Calculated properties

optB88-vdW//rev-vdW-DF2 run on SiBrCH3* → SiCH3* + Br* on Si-terminated TiSi(210) (b < c < a) (remark: not checked against measurements) finished: reaction energy relative to isolated adsorbed species, without coadsorbate interactions = 0.14 eV
r2SCAN on r2SCAN+rVV10 geometries run on silicon-rich hydrogenated amorphous silicon nitride (SiN:H) with 13% H (modelled as Si52N56H16), reaction Si-H + HF → Si-F + H2 of one molecule with one Si-H bond, lowest found in a search over such bonds (remark: the same calculation in r2SCAN+rVV10 missed its lab check on reaction energies; the glass is a bond-switching model) finished: energy change on reaction (starting from the free gas and the empty glass, by-product lost to the gas phase, negative if energetically favoured) = -1.57 eV
r2SCAN+rVV10//rev-vdW-DF2 run on C2H4(ads) → 2 CH2(ads) on PtSi(011) (Si termination, cell axes b < a < c) (remark: not checked against measurements) finished: reaction energy relative to isolated adsorbed species, without coadsorbate interactions = 1.36 eV
rev-vdW-DF2 on r2SCAN+rVV10 geometries run on a-Ta2O5, reaction Ta-O + H2O → Ta-OH + H-O of one molecule with one Ta-O bond, one site chosen for a low-lying TS, d(Ta–O) = 1.85 Å, ∠Ta–O–Ta = 134°, 5 O on the attacked Ta, 2 Ta on the leaving O (remark: the same calculation in r2SCAN+rVV10 missed its lab check on reaction energies; a learned potential made the glass; other bonds change too; the search is unsure in glasses with a metal; the attacked bond doesn't fully break) finished: E(product) − E(empty glass) − E(free molecule) = -0.71 eV